First-principles data

## Zn<sub>4</sub>MnSe<sub>5</sub> (I-4, no. 82)
r2SCAN+rVV10 results
magnitude of e²qQ/h at the Mn site: 1.18 MHz
highest zero-field quadrupole resonance frequency of the Mn nuclei: 0.355 MHz

## Ni<sub>4</sub>SbAs (Imma, no. 74)
DFT-r2SCAN results
principal component of the electric field gradient at the antimony site: 17.3 ×10²¹ V/m²
EFG asymmetry (Sb): 0.49
magnitude of e²qQ/h at the Sb site: 227 MHz
highest zero-field quadrupole resonance frequency of the Sb nuclei: 65.2 MHz
principal component of the electric field gradient at the arsenic site: -9.96 ×10²¹ V/m²
EFG asymmetry (As): 0.93

## BaAsS2 (P21/c)
r2SCAN+rVV10 results
shear modulus G: 15.5 GPa
modulus of elasticity in tension: 40.4 GPa
Poisson's ratio: 0.30
density: 4.15 g/cm3
bulk modulus −V(∂P/∂V): 32.6 GPa
elastic anisotropy index Aᵁ: 0.68

## K<sub>2</sub>TlTaTe<sub>4</sub> (I-4, no. 82)
r2SCAN+rVV10 results
conduction-band effective mass parallel to the ab plane: 0.82 m_e
electron effective mass along [001]: 4.1 m_e

## RbAu<sub>4</sub>In<sub>6</sub> (P-6m2, no. 187)
DFT-r2SCAN results
ω<sub>p</sub>: 5.15 eV
root mean square (RMS) electron velocity on the Fermi surface: 9.16 ×10⁵ m/s
ρλ: 17.6 ×10⁻¹⁶ Ω m²
minimum plasma energy ħω_p: 4.47 eV
maximum plasma frequency: 6.28 eV
resistivity scaling figure of merit ρλ for the best axis: 12.3 ×10⁻¹⁶ Ω m²

## K<sub>4</sub>U<sub>3</sub>NbO<sub>12</sub> (Im-3m, no. 229)
r2SCAN+U results
formation energy per atom: -3.08 eV atom⁻¹

## LaMn<sub>3</sub>Sc<sub>4</sub>O<sub>12</sub> (Im-3, no. 204)
r2SCAN+U results
maximum spin moment within an atomic sphere: 3.35 μ_B

## TlHg<sub>2</sub>InBr<sub>8</sub> (P-1, no. 2)
r2SCAN+rVV10 results
energy above the ground-state hull: 42 meV/atom
crystal binding energy relative to isolated atoms: 2.26 eV atom⁻¹
density: 5.83 g/cm3
SOC-corrected formation energy: -0.713 eV atom⁻¹

## AsP<sub>2</sub> (C2/m, no. 12)
r2SCAN+rVV10 results
unscreened free-electron (Drude) plasma energy: 3.42 eV
smallest eigenvalue of the unscreened plasma frequency tensor: 0.47 eV
energy of the lowest-lying plasmon: 18.17 eV
absorptance averaged over the solar spectrum in the opaque limit: 61 %
luminous transmittance of a 10 nm thick film: 53 %
spectral width of the hyperbolic regime: 1.14 eV

## C<sub>8</sub>H<sub>12</sub>N<sub>2</sub>O<sub>8</sub>Zn (P2<sub>1</sub>/c, no. 14)
DFT-HSE06 results
calculated electronic band gap: 3.10 eV

## Y2AsP (R-3m)
DFT-r2SCAN results
mean Bader basin volume V<sub>Bader</sub> of Y: 15.3 Å^3
mean Bader basin volume V<sub>Bader</sub> of As: 33.1 Å^3
mean Bader basin volume V<sub>Bader</sub> of P: 31.5 Å^3

## Cu<sub>2</sub>Al<sub>3</sub> (P-3m1, no. 164)
DFT-r2SCAN results
B<sub>0</sub>: 118 GPa

## Rb2Au2Sn (C2/c)
DFT-r2SCAN results
calculated electronic band gap: 0.00 eV

## Ce<sub>5</sub>Ir<sub>4</sub> (Pnma, no. 62)
DFT-r2SCAN results
ρλ along the worst axis: 37.8 ×10⁻¹⁶ Ω m²
transport spin polarization: -33 %

## Mn<sub>3</sub>VS<sub>8</sub> (P6<sub>3</sub>mc, no. 186)
DFT-r2SCAN results
formation energy per atom: -0.78 eV atom⁻¹

## Fe2P-type Pt2Ge (P-62m)
DFT-r2SCAN results
density of electronic states at ε<sub>F</sub>: 0.19 per eV per atom

## Ra<sub>5</sub>Po<sub>4</sub>S (Immm, no. 71)
r2SCAN+rVV10 results
mean net atomic charge of Ra from Bader analysis: 1.43 e
mean net atomic charge of Po from Bader analysis: -1.40 e
mean net atomic charge of S from Bader analysis: -1.52 e

## InSn<sub>5</sub> (P-1, no. 2)
DFT-r2SCAN results
ρλ along the worst axis: 10.4 ×10⁻¹⁶ Ω m²

## AgPbSbS3 (P21/c)
DFT-r2SCAN results
Ag 4d PDOS per atom integrated over occupied states: 9.9
occupied Ag 4d band center relative to the valence band maximum: -3.30 eV
Pb 6s PDOS per atom integrated over occupied states: 1.9
occupied Pb 6s band center relative to the valence band maximum: -7.68 eV
Pb 6p PDOS per atom integrated over occupied states: 1.5
Sb 5s PDOS per atom integrated over occupied states: 1.8

## silver(I) sulfite (P2<sub>1</sub>/c, no. 14)
DFT-r2SCAN results
mean Bader basin volume V<sub>Bader</sub> of Ag: 19.3 Å^3
mean Bader basin volume V<sub>Bader</sub> of S: 8.9 Å^3
mean Bader basin volume V<sub>Bader</sub> of O: 13.5 Å^3

## Ca2GaIrO6 (C2/m)
DFT-r2SCAN results
formation energy per atom: -2.14 eV atom⁻¹

## Sc<sub>5</sub>Si<sub>2</sub>Se<sub>2</sub> (Cmce, no. 64)
DFT-r2SCAN results
Sc 3d PDOS per atom integrated over occupied states: 2.0
Sc 3d-band center vs. E<sub>F</sub> (occupied states): -2.23 eV
Si 3p PDOS per atom integrated over occupied states: 3.3
Si 3p-band center vs. E<sub>F</sub> (occupied states): -2.93 eV
Se 4p PDOS per atom integrated over occupied states: 4.7
Se 4p-band center vs. E<sub>F</sub> (occupied states): -5.00 eV

## LaZn3Ga3 (P21/m)
DFT-r2SCAN results
principal component of the electric field gradient at the lanthanum site: -3.00 ×10²¹ V/m²
EFG asymmetry (La): 0.81
magnitude of e²qQ/h at the La site: 15.0 MHz
highest zero-field quadrupole resonance frequency of the La nuclei: 2.98 MHz

## ammonium tetrafluoroaluminate (P4<sub>2</sub>/mbc, no. 135)
r2SCAN+rVV10 results
elastic stiffness constant C<sub>11</sub>: 120 GPa
elastic stiffness constant C<sub>12</sub>: 39.6 GPa
elastic stiffness constant C<sub>13</sub>: 31.4 GPa
elastic stiffness constant C<sub>33</sub>: 106 GPa
elastic stiffness constant C<sub>44</sub>: 22.9 GPa
elastic stiffness constant C<sub>66</sub>: 78.2 GPa

## Ni<sub>2</sub>Pt<sub>5</sub>B<sub>4</sub> (C2/m, no. 12)
DFT-r2SCAN results
average volume per atom: 11.6 Å³/atom

## Zr<sub>3</sub>PtS (Cmcm, no. 63)
DFT-r2SCAN results
shear modulus G: 54.7 GPa
modulus of elasticity in tension: 145 GPa
Poisson's ratio: 0.33
density: 8.40 g/cm3
bulk modulus −V(∂P/∂V): 140 GPa
elastic anisotropy index Aᵁ: 0.39

## YbCo<sub>2</sub>Al<sub>8</sub> (Pbam, no. 55)
DFT-r2SCAN results
mean Bader basin volume V<sub>Bader</sub> of Yb: 16.5 Å^3
mean Bader basin volume V<sub>Bader</sub> of Co: 31.0 Å^3
mean Bader basin volume V<sub>Bader</sub> of Al: 11.7 Å^3

## RuOF<sub>2</sub> (Immm, no. 71)
r2SCAN+rVV10 results
mean net atomic charge of Ru from Bader analysis: 2.01 e
mean net atomic charge of O from Bader analysis: -0.82 e
mean net atomic charge of F from Bader analysis: -0.60 e

## Cs5N2I4 (P2/m)
DFT-HSE06 results
calculated electronic band gap: 1.66 eV

## KC<sub>4</sub>O<sub>3</sub>SF<sub>9</sub> (P-1, no. 2)
r2SCAN+rVV10 shifted to the HSE06 gap results
static refractive index n(0): 1.48
high-frequency relative permittivity: 2.18
589 nm refractive index: 1.48
long-wavelength Δn: 0.034
Δn(589 nm): 0.033
V-number: 89

## YMnO<sub>4</sub> (I4<sub>1</sub>/amd, no. 141)
r2SCAN+U shifted to the HSE06 gap results
direct absorption onset at α = 1 μm⁻¹: 3.37 eV
calculated E<sub>onset</sub> − E<sub>g</sub>: 0.28 eV
direct absorption onset at α = 10 μm⁻¹: 3.45 eV
589 nm absorption coefficient due to k-conserving transitions: 0.00 per μm
ideal solar cell efficiency for a 0.5 μm thick absorber with direct absorption only: 1.8 %

## LaMgIrGe<sub>2</sub> (I-4m2, no. 119)
DFT-r2SCAN results
Re ε<sub>r</sub> at 633 nm wavelength: 3.2
ε<sub>2</sub> at 633 nm: 18